First-principles data

Sb2Se2Te, arsenic replacing tellurium in a sheet, 1/7 substitution | PBE | a-axis lattice constant: 4.130 Å | z_max − z_min of the atomic positions: 7.235 Å | average distance from the dopant site to its 6 nearest neighbors: 2.979 Å | per-atom area change ΔA/A0: -1.038 %
MgCd2Zn3O6 (C2), neutral interstitial cadmium, simulation box of 36 atoms | PBEsol0 | calculated maximum gap around the Fermi energy: 1.387 eV | calculated E_LUMO − E_HOMO: 1.066 eV
Mo4S3Se2Te3 (Cm), bismuth replacing tellurium (site 3 of 3), 1/6 substitution | PBE+D3(BJ) | a-axis lattice constant: 26.67 Å | b lattice parameter: 3.275 Å | c lattice constant: 5.682 Å | average distance from the dopant site to its 3 nearest neighbors: 2.882 Å | relative change in volume per atom: -0.216 %
LiBiSeTe (Pmn21), (100)-oriented surface, 6.7 Å thick film | rev-vdW-DF2 (remark: doubtful: it includes the strain energy of another functional's geometry) | surface energy σ: 0.49 J/m²